Calculated properties

* Mg2Pd5P2 (space group P4/mmm): DFT-PBEsol (remark: without LO-TO splitting) highest-frequency Γ mode without LO–TO splitting 510 cm⁻¹
* VNi4Si5 (space group P3m1): MACE-MPA-0 (machine-learned potential) (remark: without LO-TO splitting) highest-frequency Γ mode without LO–TO splitting 332 cm⁻¹
* CaZnSSe (space group R3m): DFT (LDA) (remark: without LO-TO splitting) highest-frequency Γ mode without LO–TO splitting 319 cm⁻¹
* Li2ZnSiTe4 (space group P1): SevenNet-0 (machine-learned potential) (remark: without LO-TO splitting) highest-frequency Γ mode without LO–TO splitting 344 cm⁻¹
* LiZnBN2 (space group I-4m2): DFT (LDA) (remark: without LO-TO splitting) highest-frequency Γ mode without LO–TO splitting 1747 cm⁻¹
* Sr2BO3Br (space group P321): DFT-PBEsol (remark: without LO-TO splitting) highest-frequency Γ mode without LO–TO splitting 1227 cm⁻¹
* Ge3Sn8C (space group P3m1): GFN1-xTB (tight binding) (remark: doubtful: it relaxed to a cell whose proportions differ from the given one's by over 8%; without LO-TO splitting) highest-frequency Γ mode without LO–TO splitting 695 cm⁻¹
* CuFe3PtNi (space group Pm): MACE-MPA-0 (machine-learned potential) (remark: without LO-TO splitting) highest-frequency Γ mode without LO–TO splitting 242 cm⁻¹
* IrAuS4 (space group P2/m): DFT-PBEsol (remark: without LO-TO splitting) highest-frequency Γ mode without LO–TO splitting 435 cm⁻¹
* Sr2NiO3I (space group P4/nmm): PET-OMat-S (machine-learned potential) (remark: without LO-TO splitting) highest-frequency Γ mode without LO–TO splitting 509 cm⁻¹
* Sc3Ni2Cd (space group P4/mmm): PET-OMat-S (machine-learned potential) (remark: without LO-TO splitting) highest-frequency Γ mode without LO–TO splitting 256 cm⁻¹
* Ti2InSi (space group P4/mmm): PET-OMAD-S (machine-learned potential) (remark: without LO-TO splitting) highest-frequency Γ mode without LO–TO splitting 376 cm⁻¹
* ordered Cd0.2Mg0.8S0.6Te0.4 (space group Imm2): PET-OMAD-S (machine-learned potential) (remark: without LO-TO splitting) highest-frequency Γ mode without LO–TO splitting 337 cm⁻¹
* ThBi (space group P63/mmc): DFT-PBEsol (remark: without LO-TO splitting) highest-frequency Γ mode without LO–TO splitting 127 cm⁻¹
* Na2ZnSnS4 (space group I-42m): PET-MAD-S 1.6 (machine-learned potential) (remark: without LO-TO splitting) highest-frequency Γ mode without LO–TO splitting 333 cm⁻¹
* Ni2CuSn (space group P4/mmm): DFT-PBEsol (remark: without LO-TO splitting) highest-frequency Γ mode without LO–TO splitting 245 cm⁻¹
* MgGa2Te4 (space group I422): DFT-PBEsol (remark: without LO-TO splitting) highest-frequency Γ mode without LO–TO splitting 231 cm⁻¹
* HfTiNbSn (space group P4mm): DFT-PBEsol (remark: without LO-TO splitting) highest-frequency Γ mode without LO–TO splitting 248 cm⁻¹
* Sn2Ge5Te7 (space group R-3m): PET-OMAD-S (machine-learned potential) (remark: without LO-TO splitting) highest-frequency Γ mode without LO–TO splitting 159 cm⁻¹
* ZrSHCl (space group R3m): rVV10 (remark: without LO-TO splitting) highest-frequency Γ mode without LO–TO splitting 1296 cm⁻¹
* Ca2LuCo7P3 (space group I-4m2): DFT-PBEsol (remark: without LO-TO splitting) highest-frequency Γ mode without LO–TO splitting 434 cm⁻¹
* Co5Ni2Si2Ge2 (space group P3m1): PET-OMat-S (machine-learned potential) (remark: without LO-TO splitting) highest-frequency Γ mode without LO–TO splitting 397 cm⁻¹
* Mg2CoAl (space group P63/mmc): DFT-HSE06 (remark: without LO-TO splitting) highest-frequency Γ mode without LO–TO splitting 352 cm⁻¹
* V6CuCo (space group Pm-3): SevenNet-l3i5 (machine-learned potential) (remark: without LO-TO splitting) highest-frequency Γ mode without LO–TO splitting 266 cm⁻¹